Simulation summary

- amorphous InGaZnO4 with 6.9 OH per nm², surface In atom (bonded to 4 O, and to C of the adsorbate; 1.4 Å below the adsorbate-free surface's top heavy atom) beside reacted CO (turned into CHO2 (with OH from the slab, on In and Zn)), coverage 0.86 per nm²: HSE06 ΔSCF on r²SCAN+rVV10 geometries (remark: its lab check passed, but had no case like this; one small patch, and a learned potential made the glass; the surface is metastable, as it has a lower form; its calibration, in a metal, may not carry over; other products may be lower) In 3d5/2 XPS peak position on a binding-energy scale zeroed at the adsorbate-free surface's vacuum level and calibrated with one measured line 449.73 eV